## SiO2 (C2221), holes
HSE06+SOC results
S at carrier concentration 1e+18 cm⁻³ and T = 900 K: 813 μV/K
S at carrier concentration 1e+19 cm⁻³ and T = 900 K: 614 μV/K
S at carrier concentration 1e+20 cm⁻³ and T = 900 K: 416 μV/K
S at carrier concentration 1e+21 cm⁻³ and T = 900 K: 222 μV/K

## chalcopyrite BeSiAs2 (I-42d), electrons
r2SCAN+SOC results
S at carrier concentration 1e+18 cm⁻³ and T = 900 K: -652 μV/K
S at carrier concentration 1e+19 cm⁻³ and T = 900 K: -457 μV/K
S at carrier concentration 1e+20 cm⁻³ and T = 900 K: -265 μV/K
S at carrier concentration 1e+21 cm⁻³ and T = 900 K: -109 μV/K

## KYW2O8 (C2/c), electrons
r2SCAN+SOC results
S at carrier concentration 1e+18 cm⁻³ and T = 900 K: -801 μV/K
S at carrier concentration 1e+19 cm⁻³ and T = 900 K: -603 μV/K
S at carrier concentration 1e+20 cm⁻³ and T = 900 K: -404 μV/K
S at carrier concentration 1e+21 cm⁻³ and T = 900 K: -204 μV/K

## B2 CdO, n-type conduction
r2SCAN+SOC results
remark: The undoped crystal's own electrons and holes change the coefficient by 10 μV/K or more up to 10²⁰ per cm³ at 300 K, up to 10²⁰ at 600 K and up to 10²⁰ at 900 K, and the second set's often at heavier doping and lower temperature too. Those values, of which some even have their sign reversed, hang on the overlap, and on giving electrons and holes the same relaxation time. r2SCAN can close a real gap. HSE06 gives these bands no gap
S at carrier concentration 1e+18 cm⁻³ and T = 900 K: 5 μV/K
S at carrier concentration 1e+19 cm⁻³ and T = 900 K: 4 μV/K
S at carrier concentration 1e+20 cm⁻³ and T = 900 K: -6 μV/K

## AgNbO₇Se₂ (Cmcm, #63), hole-type charge carriers
r2SCAN+SOC results
remark: The holes are so heavy that they may hop rather than move in bands, which the calculation assumes
S at carrier concentration 1e+18 cm⁻³ and T = 900 K: 783 μV/K
S at carrier concentration 1e+19 cm⁻³ and T = 900 K: 594 μV/K
S at carrier concentration 1e+20 cm⁻³ and T = 900 K: 395 μV/K
S at carrier concentration 1e+21 cm⁻³ and T = 900 K: 193 μV/K

## ordered Bi₂Te₁.₅Se₁.₅ (Cm, #8), hole-type charge carriers
HSE06+SOC results
S at carrier concentration 1e+18 cm⁻³ and T = 900 K: -21 μV/K
S at carrier concentration 1e+19 cm⁻³ and T = 900 K: 45 μV/K
S at carrier concentration 1e+20 cm⁻³ and T = 900 K: 215 μV/K
S at carrier concentration 1e+21 cm⁻³ and T = 900 K: 80 μV/K

## K2Pb(OH)6 (R-3), electrons
r2SCAN+SOC results
S at carrier concentration 1e+18 cm⁻³ and T = 900 K: -550 μV/K
S at carrier concentration 1e+19 cm⁻³ and T = 900 K: -353 μV/K
S at carrier concentration 1e+20 cm⁻³ and T = 900 K: -170 μV/K

## ordered MgTe₀.₈S₀.₂ (I4̄m2, #119), hole-type charge carriers
HSE06+SOC results
S at carrier concentration 1e+18 cm⁻³ and T = 900 K: 695 μV/K
S at carrier concentration 1e+19 cm⁻³ and T = 900 K: 497 μV/K
S at carrier concentration 1e+20 cm⁻³ and T = 900 K: 306 μV/K
S at carrier concentration 1e+21 cm⁻³ and T = 900 K: 143 μV/K

## KHSeO3 (P-1), holes
r2SCAN+SOC results
S at carrier concentration 1e+18 cm⁻³ and T = 900 K: 791 μV/K
S at carrier concentration 1e+19 cm⁻³ and T = 900 K: 592 μV/K
S at carrier concentration 1e+20 cm⁻³ and T = 900 K: 394 μV/K
S at carrier concentration 1e+21 cm⁻³ and T = 900 K: 192 μV/K

## CuBiSe₂ (Pnma, #62), n-type conduction
r2SCAN+SOC results
remark: The undoped crystal's own electrons and holes change the coefficient by 10 μV/K or more up to 10¹⁹ per cm³ at 600 K and up to 10²⁰ at 900 K, and the second set's often at heavier doping and lower temperature too. Those values hang on the gap, and on giving electrons and holes the same relaxation time. r2SCAN usually makes a gap too narrow. HSE06 gives these bands a gap of 0.75 eV
S at carrier concentration 1e+18 cm⁻³ and T = 900 K: -141 μV/K
S at carrier concentration 1e+19 cm⁻³ and T = 900 K: -170 μV/K
S at carrier concentration 1e+20 cm⁻³ and T = 900 K: -283 μV/K
S at carrier concentration 1e+21 cm⁻³ and T = 900 K: -158 μV/K

## Sr2CuZn2P3 (P63/mmc), holes
HSE06+SOC results
S at carrier concentration 1e+18 cm⁻³ and T = 900 K: 334 μV/K
S at carrier concentration 1e+19 cm⁻³ and T = 900 K: 393 μV/K
S at carrier concentration 1e+20 cm⁻³ and T = 900 K: 205 μV/K
S at carrier concentration 1e+21 cm⁻³ and T = 900 K: 39 μV/K

## Na2HgPb (F-43m), electrons
r2SCAN+SOC results
remark: The undoped crystal's own electrons and holes change the coefficient by 10 μV/K or more up to 10²⁰ per cm³ at 300 K, up to 10²¹ at 600 K and up to 10²¹ at 900 K, and the second set's often at heavier doping and lower temperature too. Those values hang on the overlap, and on giving electrons and holes the same relaxation time. r2SCAN can close a real gap. HSE06 gives these bands no gap
S at carrier concentration 1e+18 cm⁻³ and T = 900 K: -47 μV/K
S at carrier concentration 1e+19 cm⁻³ and T = 900 K: -48 μV/K
S at carrier concentration 1e+20 cm⁻³ and T = 900 K: -51 μV/K
S at carrier concentration 1e+21 cm⁻³ and T = 900 K: -67 μV/K